Calculated properties

cubic Mo-Ni compound Mo3Ni (Pm-3n, No. 223)
functional: DFT-LDA
compression modulus: 287 GPa